RPBE run on missing O atom near the interface of amorphous Al2O3 with amorphous SiO2, 6.1 Å into the amorphous SiO2 from interface 1, total charge 0, reaction: among the atoms of Si-Si + HF, a step that breaks F-H and forms Si-H and Si-F (remark: one path at one site in one model; may include a change elsewhere in the stack; not checked against measurements) finished: relative energy of the final state (zero: separated neutral site and HF gas molecule) = -3.49 eV
HISS run on missing O atom near the interface of amorphous La2O3 with amorphous SiO2, 1.2 Å into the amorphous SiO2 from interface 1, total charge 0, reaction: Si-Si + HF → Si-F + H-Si (remark: one path at one site in one model; may include a change elsewhere in the stack; the products have a lower arrangement; not checked against measurements) finished: relative energy of the final state (zero: separated neutral site and HF gas molecule) = -1.79 eV